Within r²SCAN, HfZrRh2As2 [P-4m2, No. 115] is found to have a ΔHf of -1.12 eV per atom.